Calculated properties

Q: What does r2SCAN meta-GGA give for SnNi8As2 (space group No. 2)?
A: The a is 4.465 Å, the b lattice parameter is 5.036 Å, the c-axis length is 6.770 Å, the crystal density is 9.147 g/cm3, the avg. NN distance r_NN is 2.329 Å and the closest atom–atom distance is 2.267 Å.